1. La3NiN in Cmcm, element: Ni: r2SCAN, initial state alone mean initial-state Ni 2p3/2 core-level binding energy 852.34 eV, largest initial-state Ni 2p3/2 core-level shift between any two sites 0.00 eV